Simulation summary

crystal & symmetry & theory & mean atomic volume [Å³ per atom] \\
\hline
TiWO4 & I-4m2 & GGA-PBEsol & 10.8 \\
BaSrTi2O6 & R3m & r²SCAN & 12.5 \\
InSb3Te6 & Pm, no. 6 & PET-OMAD-S+D3(BJ) (machine-learned potential) & 29.2 \\
LiZn3 & P6_3/mmc, no. 194 & GGA-PBEsol & 13.6 \\
CuAgCl2 & P-4m2, no. 115 & GGA-PBEsol & 21.7 \\
Ti4CSe & F222, no. 22 & DFT-LDA & 15.8 \\
Hf2CN & Pmmn, no. 59 & GGA-PBE & 12.1 \\
ordered Ta0.75Nb0.25W & Pmmm, no. 47 & PET-OMat-S (machine-learned potential) & 17.1 \\